At the LDA level, perovskite (BaZrO3)_8 containing 2 substitutional Sn at Zr positions (1 SQS cell, stress = 0) (remark: not checked against measurements) shows an energy relative to 0.75 perovskite BaZrO3 + 0.25 perovskite BaSnO3 of -49.3 meV per formula unit.